First-principles data

Zr4Re3 (space group P6/mmm) was studied in r²SCAN, where its shear modulus μ equals 57 GPa and its tensile modulus equals 155 GPa.
tetragonal Fe₄Co (space group I4/mmm, tetragonal) was studied in r²SCAN, where its formation energy equals -0.11 eV per atom.
Within r²SCAN, the (112) surface of Sc2AlH2 (space group I4/mmm) is found to have a surface formation energy of 1.48 J/m2.
Within the study of a defect in DD-RSH-CAM (with r2SCAN's lattice and size correction), interstitial Ga in zinc-blende GaAs (space group F-43m) is found to have a DD-RSH-CAM depth of the defect's deepest level from the nearer band edge of 0.24 eV.
Within a search for surface states (r2SCAN), CaGa2Sb2O7 (space group R32) (face: (1 1 0), atoms: as cut) is found to have a calculated energy range of the band gap covered by surface states of 3.35 eV, a calculated extent of occupied surface states into the band gap of 1.46 eV and a calculated intrusion of empty surface bands into the bulk gap of 1.88 eV.
Within r²SCAN, interstitial Al in ZnIn2GeN4 (space group I-42m) (remark: with one Ge atom pushed out of its site) is found to have a ΔV_rel(Al_i) of 20.7 Å3.
monoclinic Cu₂TiTe₃ (space group C2/m, monoclinic) was studied in r²SCAN, where its density equals 6.51 g/cm^3, its energy above the lowest-energy combination of other phases equals -20 meV per atom, its cohesive energy per atom equals 3.70 eV per atom and its density of states at the Fermi energy equals 0.03 per eV per atom.
LiBiZn14Ge16O48 (space group R3) (no spin) was studied in r2SCANh, where its cell volume per atom equals 9.9 Å³ per atom.
A (113) slab of orthorhombic TcFe₈ (space group Fmmm, orthorhombic) was studied in r²SCAN, where its WF equals 4.26 eV.
In3AsSe6 (space group P-1) was studied in r2SCAN+rVV10, where its formation energy equals -0.50 eV per atom.
A (110) slab of tetragonal Ba₁₆LaAg₈Sc₇O₃₂ (space group I4/mmm, tetragonal) was studied in r²SCAN, where its surface formation energy equals 0.81 J/m2.
Within r²SCAN, tetragonal Zr₄N₅ (space group I4/m, tetragonal) is found to have a cell volume per atom of 13.1 Å³ per atom.
Within r²SCAN, trigonal Ca₂GdO₃ (space group P3̄m1, trigonal) is found to have a density of 5.65 g/cm^3, an energy above the lowest-energy combination of other phases of 73 meV per atom, a cohesive energy per atom of 5.89 eV per atom and a density of states at the Fermi energy of 0.17 per eV per atom.
orthorhombic Y₂InSn₃ (space group Amm2, orthorhombic) was studied in r²SCAN, where its density equals 6.87 g/cm^3, its energy above the lowest-energy combination of other phases equals 25 meV per atom, its cohesive energy per atom equals 4.02 eV per atom and its density of states at the Fermi energy equals 0.52 per eV per atom.
Within r2SCAN+rVV10, tetragonal ordered Mg₀.₂₅Cd₀.₇₅Te (space group P4̄m2, tetragonal) is found to have a compression modulus of 42 GPa.
The (210) surface of In5Se8 (space group F-43m) was studied in r2SCAN+rVV10 (remark: perhaps lowered by a distortion), where its surface formation energy equals 0.30 J/m2.
tetragonal K₃IrO₄ (space group I4/mmm, tetragonal) was studied in r²SCAN, where its density equals 4.42 g/cm^3, its energy above the lowest-energy combination of other phases equals -40 meV per atom and its cohesive energy per atom equals 4.02 eV per atom.
Within a hydrogen-like model (on r2SCAN+rVV10's band mass), the point defect Na_Hg in tetragonal Tl₂Hg₅Te₈ (space group I4̄m2, tetragonal) (remark: a hydrogen-like estimate) is found to have an ionisation energy of the defect's deepest level with respect to the closer band edge of 0.00 eV and an EC − ED of 0.00 eV.
trigonal Sc₃GeTe₂ (space group P3̄m1, trigonal) was studied in r2SCAN+rVV10, where its cell volume per atom equals 23.8 Å³ per atom.
A (101) slab of FeB-type hafnium monosilicide (space group Pnma, orthorhombic) (slab: large) was studied in r²SCAN, where its adsorption energy E_ads of H at the r2SCAN level equals -1.36 eV.
A (101̄4) slab of rhombohedral ScGa(BO₃)₂ (space group R3̄, rhombohedral) was studied in HSE06, as a correction to r2SCAN, where its electron affinity (EA) from the HSE06 hybrid functional equals 2.23 eV and its HSE06 depth of the valence band maximum below the vacuum level equals 8.74 eV.
Within r²SCAN, orthorhombic Sr₃Pd₂O₅ (space group Immm, orthorhombic) is found to have a cell volume per atom of 14.7 Å³ per atom.
Within r²SCAN, a (101̄) slab of monoclinic Cs₂Bi₄Se₇ (space group P2₁/m, monoclinic) is found to have a surface formation energy of 0.25 J/m2.
hexagonal YHf₃N₄ (space group P6₃/mmc, hexagonal) (anion: N) was studied in r²SCAN, where its energy change on hydrolysis to give NH₃ equals -2.36 eV per H₂O.